DFT results

Within the Bethe-Salpeter equation (on r²SCAN's bands), KNaLi2C2O6 in P-3, #147 is found to have a lowest singlet exciton binding energy from the Bethe–Salpeter equation of 3.121 eV, a splitting between the lowest singlet and the lowest bright exciton of 2199 meV and a ΔEST of 307.9 meV.

AlVO4 in P2/c was studied in the Bethe-Salpeter equation (on r²SCAN's bands), where its lowest singlet exciton binding energy from the Bethe–Salpeter equation equals 0.426 eV, its splitting between the lowest singlet and the lowest bright exciton equals 0.000 meV, its total oscillator strength of the lowest bright exciton equals 1.65 per nm³ and its ΔEST equals 172.6 meV.

potassium copper tantalum selenide (K2CuTaSe4) in Fddd, #70 was studied in the Bethe-Salpeter equation (on r²SCAN's bands), where its lowest singlet exciton binding energy from the Bethe–Salpeter equation equals 0.728 eV, its splitting between the lowest singlet and the lowest bright exciton equals 348 meV, its total oscillator strength of the lowest bright exciton equals 0.85 per nm³, its oscillator strength of the first bright exciton along its strongest polarization direction equals 2.6 per nm³ and its ΔEST equals 192.7 meV.

Within the Bethe-Salpeter equation (on r²SCAN's bands), sodium lithium niobium oxide (NaLiNb2O6) in R3, #146 is found to have a lowest singlet exciton binding energy from the Bethe–Salpeter equation of 0.769 eV, a splitting between the lowest singlet and the lowest bright exciton of 108 meV, an energy of the first non-dark singlet exciton relative to the lowest singlet of 108 meV, a total oscillator strength of the lowest bright exciton of 0.18 per nm³, an oscillator strength of the first bright exciton along its strongest polarization direction of 0.3 per nm³ and a ΔEST of 212.9 meV.

Within the Bethe-Salpeter equation (on r²SCAN's bands), Cs2BiF5 in P4/mmm is found to have a lowest singlet exciton binding energy from the Bethe–Salpeter equation of 1.726 eV, a splitting between the lowest singlet and the lowest bright exciton of 0.000 meV, a total oscillator strength of the lowest bright exciton of 1.46 per nm³, an oscillator strength of the first bright exciton along its strongest polarization direction of 4.4 per nm³ and a ΔEST of 448.1 meV.

cesium palladium iodide (Cs2PdI4) in Immm, #71 was studied in the Bethe-Salpeter equation (on r²SCAN's bands), where its lowest singlet exciton binding energy from the Bethe–Salpeter equation equals 1.756 eV, its splitting between the lowest singlet and the lowest bright exciton equals 791 meV, its total oscillator strength of the lowest bright exciton equals 0.32 per nm³ and its ΔEST equals 475.7 meV.

Within the Bethe-Salpeter equation (on r²SCAN's bands), NbGaOCl5 in P-1, #2 is found to have a lowest singlet exciton binding energy from the Bethe–Salpeter equation of 1.921 eV and a ΔEST of 516.4 meV.

Within the Bethe-Salpeter equation (on r²SCAN's bands), Zn2SiH2F6 in Cmce, #64 is found to have a lowest singlet exciton binding energy from the Bethe–Salpeter equation of 2.105 eV, a splitting between the lowest singlet and the lowest bright exciton of 0.000 meV, an energy of the first non-dark singlet exciton relative to the lowest singlet of 0.000 meV, a total oscillator strength of the lowest bright exciton of 5.47 per nm³, an oscillator strength of the first bright exciton along its strongest polarization direction of 16.4 per nm³ and a ΔEST of 548.3 meV.